Calculated properties

Within DFT-LDA, Mg₂Sn₂GeO₈(100) surface [#12] (film 10.0 angstroms in thickness) is found to have a CBM depth below vacuum of 3.98 eV.
SrBe₂N₂(100) surface [#140] (film 11.2 angstroms in thickness) was studied in TASK, where its CBM depth below vacuum equals 1.44 eV.
Within DFT (PBEsol), a 2D sheet of tungsten ditelluride is found to have a CBM depth below vacuum of 3.54 eV.
Rb₄IrO₄(100) surface [#87] (film 8.2 angstroms in thickness) was studied in HISS (remark: not the ground state), where its CBM depth below vacuum equals 0.99 eV.
A 2D sheet of PbCdI₄ [#12] (thickness of 2 layers) was studied in rVV10, where its CBM depth below vacuum equals 4.31 eV.
The (110) surface of CaScAuTe3 [P21/m] (10.9 Å film) was studied in HSE06 hybrid DFT, where its CBM depth below vacuum equals 3.49 eV.
molybdenum dioxide(111) surface [#225] (film 8.5 angstroms in thickness) was studied in TASK, where its CBM depth below vacuum equals 3.95 eV.
Within r2SCAN meta-GGA, Ba₂HgAsBi(110) surface [#36] (film 9.2 angstroms in thickness) is found to have a CBM depth below vacuum of 1.84 eV.
Experiment gives SnO2 (P42/mnm) an electron affinity of 4.8 eV. α-PbO2-type tin dioxide(110) surface [#60] (film 3.7 angstroms in thickness) was studied in r2SCAN meta-GGA, where its CBM depth below vacuum equals 5.72 eV.
BeHg₄Te₅(010) surface [#8] (film 8.9 angstroms in thickness) was studied in HSEsol, where its CBM depth below vacuum equals 3.97 eV.
tetragonal barium peroxide(100) surface [#139] (film 3.8 angstroms in thickness) was studied in DFT-LDA, where its CBM depth below vacuum equals 0.96 eV.
Within DFT-LDA, Ca₄BiTe₂I(100) surface [#139] (film 12.7 angstroms in thickness) is found to have a CBM depth below vacuum of 3.28 eV.
A 2D sheet of ZrSnS₃Se [#31] (1-layer slab) was studied in r2SCAN+D3(BJ)-ATM (remark: doubtful), where its CBM depth below vacuum equals 6.18 eV.
Within DFT (PBEsol), RbNa₂H₃(100) surface [#71] (film 7.6 angstroms in thickness) is found to have a CBM depth below vacuum of 1.08 eV.
Within DFT (PBEsol), the (110) surface of MgVO3 [Cmcm] (18.6 Å film) is found to have a CBM depth below vacuum of 3.45 eV.
GaAl₄N₂As₃(11-20) surface [#160] (film 7.3 angstroms in thickness) was studied in r2SCAN+rVV10+SOC (remark: doubtful: the cells may differ in a second way, such as a distortion that only some of them made, so their differences needn't come from the stated change), where its CBM depth below vacuum equals 3.55 eV.